Calculated properties

Hf_Al–C_N in aluminium nitride (AlN) (charge +1, spin 1/2, about C3v symmetry, nucleus: Al with 4 N at 1.89 to 1.90 Å, 2.87 Å from the atom with the most spin) was studied in r²SCAN on HSE06 geometries (remark: the isotropic part lacks core polarization), where its isotropic hyperfine parameter a for ²⁷Al equals 7.78 MHz and its axial part b of the aluminum-27 hyperfine interaction (A∥ = A_iso + 2b) equals 0.30 MHz.